Computed values

Q: What does HISS give for O interstitial defect in the vicinity of the orthorhombic Hf$_{0.5}$Zr$_{0.5}$O$_2$(100)/a-SiO$_2$ interface (3.0 Å into the orthorhombic Hf0.5Zr0.5O2 from interface 2, bonded to 1 Hf + 2 Zr at charge +1, bonded to 1 Hf + 2 Zr at charge -2) (remark: one site in one model; a metastable level in HSE06; the defect moves or rebonds away from this site; its depth differs with its charge; the same calculation in HSE06 missed its lab check)?
A: The CTL (0/-1) relative to the o-Hf$_{0.5}$Zr$_{0.5}$O$_2$ VBM is 3.73 eV and the CTL (-1/-2) relative to the o-Hf$_{0.5}$Zr$_{0.5}$O$_2$ VBM is 2.30 eV.